Simulation summary

Within HSE06, oxygen vacancy containing a single hydrogen atom, low-density amorphous InGaZnO4, 5.53 g/cc (mean over 3 sites with 2 In + 1 Ga around the site) (remark: a learned potential made the glass; not checked against measurements; leaves out levels buried in the valence band; some of its traps are shallow in r2SCAN, and may ionise in a larger cell) is found to have an occupied defect Kohn–Sham eigenvalue relative to the CBM, charge -1 of -1.06 eV. Within DD-PBE0, oxygen vacancy in amorphous Ga–Zn–O (Ga:Zn = 1:1) (mean over sites) (remark: a learned potential made the glass; may be too deep; leaves out levels buried in the valence band, so may be too shallow) is found to have an occupied defect Kohn–Sham eigenvalue relative to the CBM, charge 0 of -3.29 eV.